Simulation summary

GaAlSb$_{2}$ (No. 115), temperature: 300, mass of: Al, mass: 69.7; Boltzmann equation in r2SCAN+rVV10, with Al's mass set to 69.7; Tr(κ$_{ph}$)/3 at T = 300 K from the phonon Boltzmann equation at the r2SCAN level, with one atomic species assigned a different mass 37.39 W/(m·K); largest eigenvalue of κ$_{lat}$ (r2SCAN, phonon BTE, T = 300 K, one element's mass altered) 37.62 W/(m·K); smallest principal component of the lattice thermal conductivity tensor at 300 K from the Boltzmann transport equation with r²SCAN and a modified mass for one element 36.92 W/(m·K); κ$_{lat}$ anisotropy ratio (max/min) at 300 K from the r2SCAN phonon BTE with mass substitution on a single element 1.02; orientationally averaged lattice thermal conductivity κ$_{l}$ at 300 K with monoisotopic elements and mass substitution on one species (Peierls–Boltzmann equation, r2SCAN) 38.08 W/(m·K); mean relative phonon linewidth at 300 K (BTE, r2SCAN, one element's mass changed) 0.48 %
Fe2O3 (Cmc21); r2SCAN+U; formation energy per atom -1.56 eV/atom [observed: Fe2O3 (R-3c): formation enthalpy -824.2 kJ/mol]